amorphous In-Zn-O with In:Zn = 1:2, 24 In atoms, pristine structure from quench run 4 | HSE06 on r²SCAN geometries (remark: such values missed their lab check, which had only other elements; a learned potential made the glass) | mean absolute ¹¹⁵In quadrupolar coupling constant C_Q over all sites: 191 MHz | mean absolute ¹¹⁵In quadrupolar coupling constant C_Q over the 14 sites coordinated by 5 O atoms: 180 MHz | mean absolute ¹¹⁵In quadrupolar coupling constant C_Q over the 10 sites coordinated by 6 O atoms: 207 MHz